First-principles data

With DFT-PBE, we obtain for hexagonal Mn3IrAl3Sn in P-6m2 a net magnetic moment of 0.70 μB per atom.
Calculations on Ca3VO4 in Pm-3m with DFT-PBE yield a net magnetic moment of 0.00 μB per atom.